r²SCAN run on LaPt2Zn3 [C2/m] finished: occupation n_3d per Zn atom = 10, occupied Zn 3d band centre relative to EF = -7.49 eV
r²SCAN run on Ca3Pd3Zn [Cmcm] finished: Ca 3d PDOS at EF (states/eV/Ca atom) = 0.29, Pd 4d PDOS at EF (states/eV/Pd atom) = 0.11, Zn 3d PDOS at EF (states/eV/Zn atom) = 0.007